Simulation summary

crystal & space group & method & calculated band gap [eV] \\
\hline
KNbTeS & #186 & r²SCAN & 0.85 \\